Computed values

* NaCu<sub>3</sub>O<sub>4</sub> (Pm-3n, no. 223): r2SCAN+U formation energy per atom -0.91 eV atom⁻¹
* Ba<sub>3</sub>IrO<sub>6</sub> (R-3, no. 148): DFT-HSE06 largest local moment 1.25 μ_B, magnetisation μ<sub>0M</sub> 0.00 T, lowest energy among non-FM spin configurations, referenced to FM -19 meV per magnetic atom
* BiIrO3 (Pc): r2SCAN+rVV10 net magnetization 0.00 μB/atom
* Cr<sub>3</sub>NiSi<sub>4</sub> (R3, no. 146): DFT-r2SCAN formation energy per atom -0.22 eV atom⁻¹
* HgAlSiSb<sub>3</sub> (Pm, no. 6): r2SCAN+rVV10 volume 27.8 A^3/atom
* Sc<sub>3</sub>O<sub>5</sub> (P-1, no. 2): DFT-r2SCAN density ρ 3.89 g/cm^3, decomposition energy (negative if stable) 109 meV/atom, E<sub>coh</sub> 6.80 eV atom⁻¹
* La<sub>2</sub>In<sub>3</sub>N<sub>5</sub> (Pmn2<sub>1</sub>, no. 31): DFT-r2SCAN calculated band-gap energy 0.19 eV
* BaIn2ZrSe6 (P21/m): DFT-r2SCAN volume 28.2 A^3/atom
* MgPdF5 (Cm): DFT-r2SCAN density ρ 3.81 g/cm^3, E<sub>coh</sub> 3.84 eV atom⁻¹
* FeCoSi (C2/m), (010) surface: DFT-r2SCAN surface energy 2.09 J m-2
* BaWCu<sub>2</sub> (P-3m1, no. 164): DFT-r2SCAN (remark: the magnetic order is undecided) net magnetization 0.01 μB/atom
* Ni<sub>3</sub>TlBiS<sub>2</sub> (R-3m, no. 166): DFT-r2SCAN formation energy per atom -0.32 eV atom⁻¹
* ZnMo<sub>3</sub>O<sub>7</sub> (R3, no. 146): DFT-r2SCAN density ρ 6.24 g/cm^3, decomposition energy (negative if stable) 76 meV/atom, E<sub>coh</sub> 5.44 eV atom⁻¹
* ordered Hf<sub>0.5</sub>Zr<sub>0.5</sub>SnO<sub>3</sub> (P2<sub>1</sub>/c, no. 14): r2SCAN+rVV10 volume 13.8 A^3/atom
* Rb<sub>3</sub>Cu<sub>4</sub>F<sub>12</sub> (Im-3m, no. 229): DFT-PBEsol (remark: the magnetic order is undecided) net magnetization 0.00 μB/atom
* SbAsTe<sub>3</sub> (C2/m, no. 12): r2SCAN+rVV10 shear modulus μ 17 GPa, E 42 GPa
* ZnGa<sub>2</sub>SiO<sub>6</sub> (Cmcm, no. 63): DFT-r2SCAN formation energy per atom -2.27 eV atom⁻¹
* BiRuO<sub>5</sub> (P2<sub>1</sub>, no. 4): r2SCAN+rVV10 formation energy per atom -0.94 eV atom⁻¹
* Ca2SnS4 (Pbam): r2SCAN+rVV10 volume 22.6 A^3/atom
* ZnMo<sub>2</sub>O<sub>7</sub> (P1, no. 1): DFT-HSE06 calculated direct band gap 3.68 eV
* Ga<sub>2</sub>Ge<sub>7</sub> (P-3m1, no. 164): DFT-r2SCAN formation energy per atom 0.02 eV atom⁻¹
* Ta<sub>3</sub>CoB<sub>4</sub> (Pmmm, no. 47): DFT-r2SCAN formation energy per atom -0.71 eV atom⁻¹
* cubic intermetallic MgMnNi2 (Fm-3m, no. 225): DFT-r2SCAN net magnetization 1.25 μB/atom
* Cs3LiInSn2Bi (P212121): HSEsol volume 44.2 A^3/atom